At the DFT (r2SCAN) level, MnNaK2F6 in No. 139 (remark: the magnetic order is undecided) shows a net spin moment of 0.40 Bohr magnetons per atom.
At the r2SCAN+rVV10 level, Li7N2Br in No. 38 shows a net spin moment of 0.00 Bohr magnetons per atom.
At the r2SCAN+rVV10 level, cubic perovskite MgCsF3 shows a net spin moment of 0.00 Bohr magnetons per atom.
According to r2SCAN+rVV10, β-Na3PS4 has a net spin moment of 0.00 Bohr magnetons per atom.